Simulation summary

With r²SCAN, we obtain for the (101) surface of SrMnSbF [P4/nmm] (ending in Sb over MnF, from the bulk band edges) an ionization energy of 4.57 eV.

Calculations on a neutral Ag vacancy in B11 TiAg [P4/nmm] (Ag-rich) with r²SCAN yield a unrelaxed formation energy of 1.22 eV and a change of net moment of 0.0 μB.

With r2SCAN with HSE06 band edges, we obtain for a native Zr interstitial in N2 Se1 Zr2 [P63/mmc] (remark: further charges may be stable) a zero phonon line (electron capture at charge +4) of 0.71 eV, a relaxation energy (electron capture at charge +4) of 0.29 eV, a mean phonon energy (electron capture at charge +4) of 50 meV, a lower bound on the Huang Rhys factor (electron capture at charge +4) of 5.9, a classical barrier to nonradiative capture (electron capture at charge +4) of 0.15 eV and an emission peak if radiative (electron capture at charge +4) of 0.42 eV.

Calculations on interstitial Se in YCuSe2 [P2/m] (in the growth that favours it most) with r2SCAN with HSE06 band edges (remark: further charges may be stable) yield a formation energy with Fermi level in mid gap of 2.49 eV.

With r²SCAN, we obtain for a neutral S-site vacancy in Mn2 S4 Zn1 [Fd-3m] (S-rich chemical potentials) a formation energy of 1.49 eV.

Calculations on a substitutional Al impurity at the Mo site in 2H-molybdenum(IV) sulfide [P63/mmc] (growth conditions giving the lowest defect formation energy) with r2SCAN+rVV10 with HSE06 band edges (remark: further charges may be stable) yield a formation energy with Fermi level at valence band top (charge +1) of 3.67 eV, a formation energy with Fermi level at valence band top (charge 0) of 3.32 eV and a formation energy with Fermi level at valence band top (charge -1) of 3.74 eV.

With r2SCAN with HSE06 band edges, we obtain for S on N's site in α-P3N5 [C2/c] (site 4a at 0 0 0) a zero phonon line (hole capture at charge -1) of 2.83 eV, a relaxation energy (hole capture at charge -1) of 1.72 eV, a mean phonon energy (hole capture at charge -1) of 50 meV, a classical barrier to nonradiative capture (hole capture at charge -1) of 0.18 eV, an emission peak if radiative (hole capture at charge -1) of 1.11 eV and an emission width at 300 K (hole capture at charge -1) of 0.80 eV.

With HSE06, we obtain for a (100)-oriented Ag2 In1 S4 Sb1 surface [Pmn21] (Ag termination above S, from the bulk band edges) an ionization energy of 7.19 eV.

Calculations on a Mg-on-Sn antisite defect in As4 Mg2 Si1 Sn1 [I-4] with HSE06 (remark: further charges may be stable) yield a transition level above valence band (-1/-2) of 0.69 eV and a transition level below conduction band (-1/-2) of 1.20 eV.

Calculations on a native Dy interstitial in monoclinic dysprosium(III) oxide [C2/m] (growth conditions giving the lowest defect formation energy) with r2SCAN with HSE06 band edges (remark: further charges may be stable) yield a formation energy with Fermi level at valence band top (charge +3) of -8.88 eV, a formation energy with Fermi level at valence band top (charge +2) of -4.32 eV, a formation energy with Fermi level at valence band top (charge +1) of 0.53 eV and a formation energy with Fermi level at valence band top (charge 0) of 5.93 eV.

With r²SCAN, we obtain for N on O's site next to N on O's site in alpha-SnO [P4/nmm] a binding energy (positive if they attract) (N_O(-1) + N_O(-1) → N_O–N_O(-2)) of -0.31 eV.

Calculations on a self-trapped hole polaron in Ba1 N8 O1 Si6 [Imm2] with r²SCAN yield a trapping energy of 0.46 eV, a level above valence band of 1.42 eV, a distortion energy of 0.96 eV and a hopping barrier of 0.25 eV.

Calculations on a (101)-oriented In1 Ir2 Nb2 Sb1 surface [I-42d] (half a plane of Ir termination above NbSb) with r²SCAN yield a tensile surface stress averaged over directions of 2.2 N/m.

Calculations on a S-site vacancy in Cu1 S7 Si1 Y3 [P63] (6c site (0.11, 0.58, 0.74), most favorable growth conditions for this defect) with r2SCAN with HSE06 band edges (remark: further charges may be stable) yield a formation energy with Fermi level in mid gap of 1.68 eV.

Calculations on a (001)-oriented La5 Ru2 Sn1 surface [I4/mcm] (2 La termination above LaRu2) with r²SCAN yield a work function of 2.55 eV.

Calculations on a substitutional Li impurity at the Cd site in Cd1 S2 Zn1 [Pmc21] with r2SCAN with HSE06 band edges yield a unpaired electrons (charge +1) of 0.00, a unpaired electrons (charge 0) of 1 and a unpaired electrons (charge -1) of 0.00.

Calculations on SrTiO3 [R-3c] with r²SCAN yield an energy above hull of 0.0 meV/atom, a cohesive energy of 6.45 eV/atom and a density of 5.11 g/cm³. When SrTiO3 (Pm-3m) is measured, the density is 5.12 g/cm³ (293 K).

Calculations on the (021) surface of Mg2PdF8 [C2/m] (ending in F over MgF2, from the bulk band edges) with r²SCAN yield an ionization energy of 9.95 eV.

With HSE06, we obtain for a (011)-oriented Cl5 N1 Si2 surface [P21/c] (Cl termination above Cl, Cl, Cl and Si2Cl, from the bulk band edges) an electron affinity of 1.70 eV.

With r2SCAN with HSE06 band edges, we obtain for a substitutional Cl impurity at the O site in wolframite-type gallium tantalate (on the 4g position, fractional coordinates 0.23, 0.11, 0.92) a zero phonon line (hole capture at charge 0) of 4.14 eV, a relaxation energy (hole capture at charge 0) of 1.15 eV, a mean phonon energy (hole capture at charge 0) of 66 meV, a lower bound on the Huang Rhys factor (hole capture at charge 0) of 17.4, a classical barrier to nonradiative capture (hole capture at charge 0) of 1.95 eV and an emission peak if radiative (hole capture at charge 0) of 2.99 eV.

Calculations on a (11-2)-oriented Ge1 Ni5 surface [C2/m] (Ge1 Ni5 termination above Ge1 Ni5) with r²SCAN yield a surface energy of 1.82 J/m2.

Calculations on a (101)-oriented alpha-tungsten monoboride surface [I41/amd] (half a plane of B termination above B) with r²SCAN yield a work function of 4.92 eV.

Calculations on a substitutional Cr impurity at the Si site in barium tetragermanate-type BaSi4O9 [P321] (on the 6g position, fractional coordinates 0.15, 0.66, 0.41) with r2SCAN with HSE06 band edges yield an emission width at 300 K (hole capture at charge -1) of 0.79 eV.

Calculations on the (100) surface of TiRuSi [Pnma] (ending in Ti over Ru) with r²SCAN yield an outer atoms move out from slab middle (Ti) of -0.45 Å.